Crystal  Symmetry  Method  Maximum linear thermal expansion coefficient over all directions at 300 K (HSE06) [ppm/°C]
ScRh(BO3)2  R-3  first-order quasi-harmonic phonons in HSE06 (with r2SCAN's k-mesh correction)  9.8